Within r2SCAN+rVV10, interstitial nickel in AsIn4P3 (space group P-43m) (ordered alloy) is found to have a QTAIM charge of the Ni atom with the defect in the +1 charge state of 0.21 e and a QTAIM charge of the Ni atom with the defect in the 0 charge state of 0.02 e.